Simulation summary

Task: estimate the r2SCAN result for tetragonal Ag2TiV4W (space group P4/nmm).
Answer: enthalpy of formation 0.0 eV/atom